When rhombohedral Nb3W3Ga2 in R32 (ε_biax = +1% in the (11-20) plane) is calculated with r²SCAN, the c is 8.809 angstrom, the ρ_calc is 12.31 g/cm^3, the avg. NN distance rNN is 2.605 angstrom, the minimum first-shell distance around W is 2.522 angstrom and the d_max from W to its first coordination shell is 3.176 angstrom.
We ran GW (G0W0@HSE06) on lakargiite (calcium zirconium oxide) (external pressure of 4 GPa) and found that its calculated lowest direct bandgap is 6.371 eV.
When monoclinic Na2VS2F in C2/m (+1.12% [010]/[100] shear strain) is calculated with optPBE-vdW, the magnetization M is 0.00 Bohr magnetons per atom.
When antiperovskite Sc3InN in Pm-3m (+1.5% [001] uniaxial strain) is calculated with r²SCAN, the electronic density of states near the Fermi level (within about 0.2 eV) is 0.487 states/eV per atom, the strain energy per atom is 2.351 meV/atom and the uniaxial tensile stress (negative in compression) is 2.890 GPa.
When tetragonal La5Cu4Al in P4/mmm is calculated with GGA-PBEsol (remark: without LO-TO splitting), the top zone-centre optical mode is 218 cm-1.
When tetragonal carbon diselenide in P42/mnm (external pressure of 0.5 GPa) is calculated with PBEsol+D3(BJ), the bulk modulus is 18 GPa.
When monoclinic Ba4SiI4 in C2/m is calculated with GGA-PBEsol, the calculated lowest direct bandgap is 0.310 eV.
We ran LC-ωPBE on monoclinic SrAuO2 in C2/m and found that its calculated energy gap is 7.93 eV.
We ran HSE on orthorhombic ordered Hf0.25Zr0.5Ti0.25O2 in C222 and found that its calculated lowest direct bandgap is 4.554 eV.
When rutile tungsten dioxide (external pressure of 3 GPa) is calculated with r²SCAN, the electronic density of states near the Fermi level (within about 0.2 eV) is 0.290 states/eV per atom.
When cubic Ba2PtNiO6 in Fm-3m is calculated with mBEEF (remark: doubtful: it includes the strain energy of another functional's geometry), the enthalpy of formation is -1.72 eV/atom.
When monoclinic ThSnTe3 in P21/m is calculated with MACE-MPA-0 (machine-learned potential) (remark: without LO-TO splitting), the top zone-centre optical mode is 131 cm-1.
When trigonal AuAgIn2 in P3m1 is calculated with MACE-MPA-0 (machine-learned potential), the cell volume per atom is 22.3 Å³/atom.
We ran HSE on orthorhombic Ni3Zn3Ga2 in Pmmm and found that its ΘD (elastic) is 342.0 K.
When cadmium silicon phosphide chalcopyrite (ε_biax = +0.75% in the (001) plane) is calculated with DFT-LDA, the hole eff. mass (directional harmonic avg.) is 0.251 m₀. As measured, unstrained CdSiP2 (chalcopyrite, I-42d) has a hole mass of 0.7 m_e.
We ran AM05 on cubic V6PdGa in Pm-3 (lattice fixed to that of Cr6PdGa) and found that its electronic density of states near the Fermi level (within about 0.2 eV) is 1.611 states/eV per atom.
When monoclinic bismuth tribromide in P21/c (-1% [010] uniaxial strain) is calculated with PBE0@PBE, the calculated energy gap is 4.13 eV.
When rhombohedral Ta5V2 in R-3m is calculated with PET-OMat-S (machine-learned potential), the bulk modulus is 180 GPa.
When 6H-barium ruthenate in P63/mmc is calculated with BEEF-vdW, the electronic density of states near the Fermi level (within about 0.4 eV) is 0.683 states/eV per atom.
We ran GGA-PBEsol on Cr2Ru5Rh5 in Pmmm and found that its electronic density of states near the Fermi level (within about 0.4 eV) is 1.126 states/eV per atom.
We ran HSE06+BSE on trigonal Fr2HfCl6 in P-3m1 and found that its electron–hole binding energy of the lowest direct excitonic state is 2.219 eV, its optical gap (lowest bright exciton) is 3.983 eV and its refractive index n at 589 nm with electron-hole interaction is 1.842.
We ran HSE on MgHg2ZnTe4 in P-4m2 (+1% uniaxial strain along [001]) and found that its a-axis lattice constant is 4.533 angstrom, its c is 12.98 angstrom, its ρ_calc is 6.233 g/cm^3, its avg. NN distance rNN is 2.766 angstrom, its minimum first-shell distance around Hg is 2.833 angstrom and its d_max from Hg to its first coordination shell is 2.836 angstrom.
We ran B1WC on triclinic PdPtSe2O6 in P-1 (-2% [001] uniaxial strain) and found that its calculated energy gap is 2.34 eV.
When orthorhombic SrRuN3 in Cmcm is calculated with r²SCAN, the ρ_calc is 5.197 g/cm^3, the avg. NN distance rNN is 1.762 angstrom, the a-axis lattice constant is 4.064 angstrom, the b is 12.65 angstrom, the c is 5.738 angstrom and the Sr-site bond length averaged over the 2 nearest neighbours is 2.613 angstrom.
When tetragonal Y2SeO6 in I-42m is calculated with revTPSS (remark: doubtful), the hole eff. mass (directional harmonic avg.) is 1.890 m₀.
When trigonal TiMoReS6 in P3m1 is calculated with rVV10, the enthalpy of formation is -0.88 eV/atom.
When orthorhombic AgIn5 in Cmmm (ε_biax = +0.8% in the (100) plane) is calculated with r²SCAN, the d_max from Ag to its first coordination shell is 3.237 angstrom and the out-of-plane strain normal to (100) is -0.745 %.
We ran WC on monoclinic TiMnO4 in P21/c (ε_biax = +2% in the (001) plane) and found that its maximum local spin moment is 2.525 μB.
When hexagonal CaPt3Si2 in P6/mmm (lattice fixed to that of CaNi3Si2) is calculated with r2SCAN+rVV10, the electronic density of states near the Fermi level (within about 0.2 eV) is 0.309 states/eV per atom.
We ran r²SCAN on cubic indium disilicate in Fd-3m and found that its conduction-band effective mass is 0.30 m₀.
When orthorhombic PbAl2HfO6 in Amm2 is calculated with GGA-PBEsol, the n(193 nm) is 2.376, the Im(ñ) at 193 nm is 1.071 and the direction-averaged n(0) is 2.207.
We ran DD-r2SCANH on tetragonal ordered MgSe0.5S0.5 in P-4m2 (uniaxial strain ∥ [100]: -3%, transverse dimensions constant) and found that its calculated lowest direct bandgap is 4.691 eV.